First-principles data

PBEsol gives NiAl (CsCl prototype) with Al replaced by Ag at the Σ5 [001](310) STGB (1.29 at/nm² of solute) (remark: not checked against measurements) an energy of segregation from the same kind of site in bulk NiAl to the most stable site (negative if bound) of -0.66 eV.